| compound | system | method | remark | result |
|---|---|---|---|---|
| an isolated pair of neutral Br and Cs atoms | lowest electronic state found, spin-unrestricted | scalar-relativistic r2SCAN | - | twice the total spin projection (2S_z) at 1.4 Å 2; twice the total spin projection (2S_z) at 1.5 Å 0.00; twice the total spin projection (2S_z) at 1.6 Å 0.00; twice the total spin projection (2S_z) at 1.8 Å 0.00; twice the total spin projection (2S_z) at 2 Å 0.00; twice the total spin projection (2S_z) at 2.2 Å 0.00 |
| an isolated pair of neutral Rb and Ir atoms | lowest electronic state found, spin-unrestricted | scalar-relativistic r2SCAN | - | twice the total spin projection (2S_z) at 0.35 Å 4; twice the total spin projection (2S_z) at 0.4 Å 2; twice the total spin projection (2S_z) at 0.45 Å 0.00; twice the total spin projection (2S_z) at 0.5 Å 0.00; twice the total spin projection (2S_z) at 0.6 Å 0.00; twice the total spin projection (2S_z) at 0.7 Å 0.00 |
| an isolated pair of neutral Fe and Bi atoms | lowest electronic state found, spin-unrestricted | scalar-relativistic CCSD(T) | unlike r2SCAN's | twice the total spin projection (2S_z) at 0.9 Å 1; twice the total spin projection (2S_z) at 1.3 Å 3; twice the total spin projection (2S_z) at 1.4 Å 1 |
| single gas-phase pair of neutral Ne and Y atoms | spin-polarized (unrestricted), lowest state found | scalar-relativistic r2SCAN | spin-contaminated, so the true ground state's may differ | twice the total spin projection (2S_z) at 2.2 Å 1; twice the total spin projection (2S_z) at 2.4 Å 1; twice the total spin projection (2S_z) at 2.6 Å 1; twice the total spin projection (2S_z) at 2.8 Å 1; twice the total spin projection (2S_z) at 3 Å 1; twice the total spin projection (2S_z) at 3.25 Å 1 |
| single gas-phase pair of neutral Ar and La atoms | spin-polarized (unrestricted), lowest state found | scalar-relativistic ωB97M-V | unlike r2SCAN's | twice the total spin projection (2S_z) at 0.3 Å 3; twice the total spin projection (2S_z) at 0.35 Å 3; twice the total spin projection (2S_z) at 1.2 Å 3; twice the total spin projection (2S_z) at 3 Å 1; twice the total spin projection (2S_z) at 3.25 Å 1; twice the total spin projection (2S_z) at 3.5 Å 1 |
| single gas-phase pair of neutral Mg and Ca atoms | spin-polarized (unrestricted), lowest state found | scalar-relativistic Hartree-Fock | unlike r2SCAN's | twice the total spin projection (2S_z) at 0.2 Å 2; twice the total spin projection (2S_z) at 0.4 Å 2; twice the total spin projection (2S_z) at 0.8 Å 2; twice the total spin projection (2S_z) at 0.9 Å 2; twice the total spin projection (2S_z) at 1 Å 2; twice the total spin projection (2S_z) at 1.2 Å 0.00 |
| single gas-phase pair of neutral Cl and Co atoms | spin-polarized (unrestricted), lowest state found | scalar-relativistic r2SCAN | - | twice the total spin projection (2S_z) at 1.1 Å 2; twice the total spin projection (2S_z) at 1.2 Å 2; twice the total spin projection (2S_z) at 1.3 Å 2; twice the total spin projection (2S_z) at 1.4 Å 2; twice the total spin projection (2S_z) at 1.5 Å 2; twice the total spin projection (2S_z) at 1.6 Å 2 |
| an isolated pair of neutral Sr and Xe atoms | lowest electronic state found, spin-unrestricted | scalar-relativistic r2SCAN | spin-contaminated, so the true ground state's may differ | twice the total spin projection (2S_z) at 1.3 Å 0.00; twice the total spin projection (2S_z) at 1.4 Å 2 |
| single gas-phase pair of neutral Nb and Bi atoms | spin-polarized (unrestricted), lowest state found | scalar-relativistic ωB97M-V | unlike r2SCAN's | twice the total spin projection (2S_z) at 1.3 Å 0.00; twice the total spin projection (2S_z) at 1.5 Å 2 |
| an isolated pair of neutral Si and Cs atoms | lowest electronic state found, spin-unrestricted | scalar-relativistic Hartree-Fock | unlike r2SCAN's | twice the total spin projection (2S_z) at 0.4 Å 3; twice the total spin projection (2S_z) at 0.45 Å 3; twice the total spin projection (2S_z) at 0.8 Å 5; twice the total spin projection (2S_z) at 0.9 Å 5 |
| single gas-phase pair of neutral Y and Pb atoms | spin-polarized (unrestricted), lowest state found | scalar-relativistic PBE0 | unlike r2SCAN's | twice the total spin projection (2S_z) at 2.6 Å 3 |
| an isolated pair of neutral He and Lu atoms | lowest electronic state found, spin-unrestricted | scalar-relativistic r2SCAN | - | twice the total spin projection (2S_z) at 3.25 Å 1 |
| single gas-phase pair of neutral P and Bi atoms | spin-polarized (unrestricted), lowest state found | scalar-relativistic r2SCAN | spin-contaminated, so the true ground state's may differ | twice the total spin projection (2S_z) at 0.5 Å 2 |
| an isolated pair of neutral O and Zn atoms | lowest electronic state found, spin-unrestricted | scalar-relativistic r2SCAN | - | twice the total spin projection (2S_z) at 0.4 Å 0.00; twice the total spin projection (2S_z) at 0.45 Å 0.00; twice the total spin projection (2S_z) at 0.5 Å 0.00; twice the total spin projection (2S_z) at 0.6 Å 0.00; twice the total spin projection (2S_z) at 0.7 Å 0.00; twice the total spin projection (2S_z) at 0.8 Å 0.00 |
| single gas-phase pair of neutral Hf and W atoms | spin-polarized (unrestricted), lowest state found | scalar-relativistic r2SCAN | spin-contaminated, so the true ground state's may differ | twice the total spin projection (2S_z) at 0.5 Å 0.00; twice the total spin projection (2S_z) at 2 Å 2 |
| single gas-phase pair of neutral O and Kr atoms | spin-polarized (unrestricted), lowest state found | scalar-relativistic MP2 | unlike r2SCAN's | twice the total spin projection (2S_z) at 0.25 Å 2 |
| single gas-phase pair of neutral Ar and V atoms | spin-polarized (unrestricted), lowest state found | scalar-relativistic CCSD(T) | unlike r2SCAN's | twice the total spin projection (2S_z) at 1.8 Å 3; twice the total spin projection (2S_z) at 2 Å 3; twice the total spin projection (2S_z) at 2.2 Å 3; twice the total spin projection (2S_z) at 2.4 Å 3; twice the total spin projection (2S_z) at 2.6 Å 3; twice the total spin projection (2S_z) at 2.8 Å 3 |
| single gas-phase pair of neutral Fe and Tc atoms | spin-polarized (unrestricted), lowest state found | scalar-relativistic CCSD(T) | unlike r2SCAN's | twice the total spin projection (2S_z) at 1.6 Å 1 |
| single gas-phase pair of neutral K and Lu atoms | spin-polarized (unrestricted), lowest state found | scalar-relativistic r2SCAN | spin-contaminated, so the true ground state's may differ | twice the total spin projection (2S_z) at 1.1 Å 0.00; twice the total spin projection (2S_z) at 1.2 Å 0.00; twice the total spin projection (2S_z) at 1.3 Å 0.00; twice the total spin projection (2S_z) at 1.4 Å 0.00 |
| single gas-phase pair of neutral Sc and W atoms | spin-polarized (unrestricted), lowest state found | scalar-relativistic CCSD(T) | unlike r2SCAN's | twice the total spin projection (2S_z) at 1.6 Å 3 |
| single gas-phase pair of neutral P and Ta atoms | spin-polarized (unrestricted), lowest state found | scalar-relativistic Hartree-Fock | unlike r2SCAN's | twice the total spin projection (2S_z) at 2 Å 2 |
| single gas-phase pair of neutral Ne and Mn atoms | spin-polarized (unrestricted), lowest state found | scalar-relativistic r2SCAN | - | twice the total spin projection (2S_z) at 2.6 Å 5; twice the total spin projection (2S_z) at 2.8 Å 5; twice the total spin projection (2S_z) at 3 Å 5; twice the total spin projection (2S_z) at 3.25 Å 5 |
| single gas-phase pair of neutral Cr and Sn atoms | spin-polarized (unrestricted), lowest state found | scalar-relativistic Hartree-Fock | unlike r2SCAN's | twice the total spin projection (2S_z) at 0.5 Å 2; twice the total spin projection (2S_z) at 1 Å 4; twice the total spin projection (2S_z) at 1.1 Å 6; twice the total spin projection (2S_z) at 1.2 Å 6; twice the total spin projection (2S_z) at 2 Å 8; twice the total spin projection (2S_z) at 2.2 Å 8 |
| single gas-phase pair of neutral Ag and La atoms | spin-polarized (unrestricted), lowest state found | scalar-relativistic r2SCAN | - | twice the total spin projection (2S_z) at 0.9 Å 2; twice the total spin projection (2S_z) at 1 Å 2; twice the total spin projection (2S_z) at 1.1 Å 2; twice the total spin projection (2S_z) at 1.2 Å 2; twice the total spin projection (2S_z) at 1.3 Å 2; twice the total spin projection (2S_z) at 1.4 Å 2 |